crystal  symmetry  functional  wavelength at the reflectance minimum [nm]  dip reflectivity R_dip [%]
AuP2  Cmmm  r2SCAN  450  34
orthorhombic CaGa2Zn5  #71  r2SCAN  560  54
tetragonal CaGa3Zn4  #123  r2SCAN  580  42
SrCuAgSi2  I-4m2  r2SCAN  540  37
orthorhombic Ca3P4Pd4  #47  r2SCAN  500  32
SrGa3  P63/mmc  r2SCAN  480  52
cubic RhZr  #221  r2SCAN  480  32
ScHf2Pt3  Pmmn  r2SCAN  400  26